harmonic transition-state theory on r2SCAN+rVV10//rev-vdW-DF2 predicts that the surface reaction Rh(CH2CHCH2)(CO)2(ads) → Rh(CO)2(ads) + CH2CHCH2(ads) on CO-covered Rh(211) (7.5 CO per nm²) (A = 1.07 nm²) (remark: the same calculation in rev-vdW-DF2 missed its lab check on clean surfaces' barriers; the layer rearranges into a higher form than its reference, and a lower one may exist; the slab's lower magnetic state isn't used; may be too fast, as any rise to the separated fragments isn't counted) has a log10 k_f(200 °C) in s⁻¹ of 4.8, a log10 k_f(300 °C) in s⁻¹ of 6.3, a log10 k_f(400 °C) in s⁻¹ of 7.3 and a decadic logarithm of the reactive sticking coefficient at 300 °C in the absence of blocking by the layer of 0.0. r²SCAN predicts that vacancy-mediated migration of nickel in titanium disilicide (TiSi2) (Cmcm, orthorhombic) (replacing titanium, paired with a titanium vacancy, with a < c < b) (remark: not checked against measurements; activation energies built on it missed their lab check) has an energy barrier for migration parallel to [100] of 3.87 eV, an upper estimate of the hopping barrier for two-dimensional migration within the (010) plane of 4.26 eV, an upper limit on the migration energy for diffusion in all three dimensions of 5.71 eV and a peak energy of the highest impurity–vacancy exchange step, measured from the most strongly bound impurity–vacancy pair of 3.87 eV.